Calculated properties

Crystal  Symmetry  Case  Functional  Remark  Result
an isolated pair of neutral Ga and Ag atoms  -  lowest electronic state found, classical scattering by the repulsive part of the potential, Ag striking Ga at rest, by laboratory energy  scalar-relativistic r2SCAN  not checked against measurements  nuclear stopping cross section (at 255 eV) 533 eV Å²; nuclear stopping cross section (at 764 eV) 1030 eV Å²; nuclear stopping cross section (at 2547 eV) 1850 eV Å²; nuclear stopping cross section (at 7641 eV) 2960 eV Å²
bare Mo(110)  -  ordered monolayer of the thiol C11H22S (R-SH → RS* + ½ H2, R = undec-10-enyl), 4.09 molecules per nm², 2 per cell  r2SCAN+rVV10 on rev-vdW-DF2 geometries  this kind of calculation missed its lab check; such changes were mostly too negative  change in work function on coating -1.74 eV
O(2×2)/Ru(0001) surface with hcp-site O at 1/4 ML coverage  -  Br atom (bonded to Hf, and to 3 Ru of the surface; one of 2 alike) of intact adsorbed HfBr4, coverage = 0.99/nm2  RPBE ΔSCF on r2SCAN+rVV10 geometries  not checked against measurements; partly dissociated, with a bond stretched by over 18%; a bond of the surface opens  core-level Br 3d5/2 binding-energy shift (relative to Br bonded to Hf in gaseous HfBr4, after adding the adsorbate-free surface's work function) -1.64 eV
F-decorated interface (8 F/nm²) between two Si-terminated fluorite NiSi2(111) crystals  -  written from bottom to top, close-packed rows parallel, upper lead a twin of the lower  r²SCAN  this method missed its lab check; an idealized interface; a lower structure may exist  work of separation (at the weakest cut) 0.39 J/m²
Rh2Ge  Pnma, orthorhombic  structure optimized with r2SCAN, axes chosen so that c > a > b  r²SCAN  -  ballistic conductance per area (across the (001) plane) 0.543 ×10¹⁵ S/m²; ballistic conductance per area (across the (100) plane) 0.491 ×10¹⁵ S/m²; ballistic conductance per area (across the (010) plane) 0.478 ×10¹⁵ S/m²; ballistic conductance per area (across the (110) plane) 0.486 ×10¹⁵ S/m²; ballistic conductance per area (across the (101) plane) 0.521 ×10¹⁵ S/m²; ballistic conductance per area (across the (011) plane) 0.514 ×10¹⁵ S/m²
bare (111)-oriented Cu2O surface  -  ordered monolayer of the sulfonic acid C12H26O3S (R-SO3H → RSO3* + H*, R = dodecyl, H* on a surface anion), coverage 4.84 molecules nm⁻², 3 per surface cell  rev-vdW-DF2  this kind of calculation missed its lab check; such tilts were far too large; a non-stoichiometric surface may be more stable; not every molecule is bonded to the surface; protons moved, so the layer isn't quite the equation's product; includes a rearrangement of the surface  mean tilt of the tails from the surface normal 34 degrees
initially clean monoclinic HfO2(-111) with 1.5 O per nm² each replaced by 2 F  -  reaction O(surface) + 2 HF(g) → 2 F(surface) + H2O(g), simulation cell with a 1.31 nm² cross-section parallel to the surface  rev-vdW-DF2//r2SCAN+rVV10  not checked against measurements  mean reaction energy (from zero up to this coverage) -2.31 eV; mean reaction energy (from 0.8 per nm² up to this coverage) -2.25 eV
free-standing pristine monolayer 1H-WSe2, at 4% biaxial tension  -  -  r2SCAN+rVV10  -  highest filled level relative to the vacuum -5.41 eV; lowest empty level relative to the vacuum -4.29 eV
the reaction Ta(NH3)F3* → Ta(NH2)F3* + H* on N-terminated ε-TaN(10-11)  -  -  RPBE//rev-vdW-DF2  this method puts whole depositions too far uphill  reaction energy (each species adsorbed separately) -1.47 eV
Hf0.5Zr0.5O2 (Pca2₁) doped with Ge at 6.25% of the cation sublattice  -  -2% biaxially strained (111) film, disorder represented by a single Hf15Zr15Ge2O64 SQS, concerted polarization flip, polar and spacer layers exchanging roles  DFT-LDA  not checked against measurements  switching barrier 20.2 meV per formula unit; energy of the reversed state relative to the start, with the dopants left in place -0.3 meV per formula unit; spontaneous polarization (half the charge switched along c) 52.8 μC/cm²
cubic indium oxide  -  F_O defect, charge state +1  r²SCAN  -  distance from F to In (the 4th nearest In) 2.43 Å; stretching force constant between F and In (the 4th nearest In) 0.4 eV/Å²
O2 adsorbed on Co/Si-terminated CoSi2(110)  -  -  RPBE//rev-vdW-DF2  the same calculation in rev-vdW-DF2 missed its lab check on binding energies  harmonic free energy of adsorption at 10 Pa (200 °C) -1.21 eV; harmonic free energy of adsorption at 10 Pa (300 °C) -0.97 eV; harmonic free energy of adsorption at 10 Pa (400 °C) -0.73 eV
ordered Hf0.5Zr0.5O2  Pc, monoclinic  Fe_Hf defect, polar orthorhombic phase, Hf and Zr in alternate (001) planes, charge -1, spin 5/2, about C1 symmetry, nucleus: O with 1 Fe at 2.10 Å, 2 Zr at 2.13 to 2.29 Å and 1 Hf at 2.23 Å, 2.1 Å from the atom with the most spin  PBEsol on HSE06 geometries  -  isotropic ¹⁷O hyperfine coupling a -8.90 MHz; axial ¹⁷O hyperfine coupling b (A∥ = a + 2b) -2.29 MHz; quadrupole coupling eQVzz/h of ¹⁷O 1.11 MHz; net spin on the atom (in its Voronoi cell) 0.100 electrons
Mo(CO)6 adsorbed on amorphous Si3N4 with 4.3 NH2 and 4.3 NH per nm²  -  non-dissociative adsorption, θ = 0.86 nm⁻²  r2SCAN+rVV10  one small patch, and a learned potential made the glass; the surface is metastable, as it has a lower form; at best metastable, as a reacted form is lower in r2SCAN+rVV10  net Bader charge on the adsorbate -0.04 e; vacuum level shift on adsorption 0.50 eV
dissociation of adsorbed SiClI3 into adsorbed SiI3 and adsorbed Cl on the Si-terminated (021) surface of C49-TiSi2 (indexed with a < c < b)  -  -  RPBE//rev-vdW-DF2  not checked against measurements; the surface itself rearranges; an adsorbate has partly split  reaction energy (each species adsorbed separately) -0.67 eV
zinc-blende GaSb  F-43m  Si on Sb's site  DD-RSH-CAM  this method missed its lab check  highest stable charge 0.00 e; lowest stable charge -1 e